Q: What does HSE06 on r2SCAN geometries give for an In atom (bonded to 5 O at 2.07 to 2.23 Å) in a-InGaZnO4 at a low density of 4.75 g/cm³ (defect-free, quenched sample 2) (remark: such values missed their lab check, which had only other elements; a learned potential made the glass; the sign means little, as η is near 1)?
A: The quadrupole coupling constant C_Q of ¹¹⁵In is 209 MHz.